Calculated properties

formula & system & theory & remark & result \\
\hline
hydroxylated α-cristobalite SiO$_2$(101) with 4.9 single silanols per nm² & reaction O-H* + ZrCp(NMe2)3 → O-Zr(C5H5)(NMe2)2* + HNMe2 (first ligand exchange), periodic surface cell, 1.63 nm² & RPBE//r2SCAN+rVV10 & r2SCAN+rVV10 missed its lab check on barriers; a barrierless path may exist; a higher saddle may lie on the way; the saddle covers only a later part of the step; the saddle covers only part of the step & reverse barrier (from the adsorbed products) -0.13 eV \\
bare Si(111), with adatoms and rest atoms (2×2) & etch step COF2(g) → COF (on 1 Si) + F (on 1 Si) (COF2 breaking its C-F bond), 1.54 nm² cell & RPBE//r2SCAN+rVV10 & not checked against measurements; a barrierless path may exist; a higher saddle may lie on the way; other bonds change too; the path starts from an adduct; the saddle covers only a later part of the step; the saddle covers only part of the step & reverse barrier 2.81 eV \\